Task: estimate the GFN1-xTB (tight binding) result for ordered Sn0.25Si0.25Ge0.5 (space group I212121).
Answer: ΔH_mix relative to SiGe3 (P-4m2) and Sn3Si (P-4m2) -152.0 meV/atom